monoclinic NaIrF₆ (No. 12) by r2SCAN meta-GGA => electron effective mass along the b axis 14 mₑ